formula	space group	system	method	result	measured
WSe2	#187	under 0.5 GPa	MS-PBEl	effective mass of electrons 0.53 mₑ	-
Cr2PdSe6	#162	under 2 GPa	vdW-DF2	magnetization M 0.52 Bohr magnetons per atom	-
C2H6S2	P212121	+3% shear strain between [100] and [010]	r²SCAN+D3(BJ)-ATM	directionally averaged hole effective mass (harmonic mean) 3.688 mₑ	-
Au3Li7	C2/m	on the lattice of Au3Ag7	DFT (r2SCAN)	bulk modulus K 20 GPa	-
C2H4N2S2	#14	-	MN12-SX	calculated VBM–CBM gap 3.21 eV	-
LiIrSe2	#164	under 4 GPa	hybrid DFT (HSE06)	calculated minimum direct band gap 1.771 eV	-
In2Se	Fmm2	at 6 GPa	hybrid DFT (HSE06)	calculated VBM–CBM gap 0.00 eV	-
Ga4As3Sb	#160	with the lattice vectors of In4As3Sb	hybrid DFT (HSE06)	calculated VBM–CBM gap 0.00 eV	GaAs0.75Sb0.25 (alloy, F-43m): band gap 1.08 eV (film, 300 K, photoemission)